Calculated properties

LDA (VWN) gives La2Cu2Ag (P4/mbm) (lattice fixed to that of La2Cu2In) (remark: doubtful) a D(E) averaged from about 0.2 eV below to about 0.2 eV above E_F of 0.678 states/eV per atom.